CuPt-ordered In2AsSb (space group R3m), (11-20) surface, 6.7 Å film
functional: r2SCAN+D3(BJ)
electron affinity: 4.41 eV

α-PbF2, (010)-oriented surface, thickness t = 3.9 Å
functional: PBEsol
electron affinity: 2.29 eV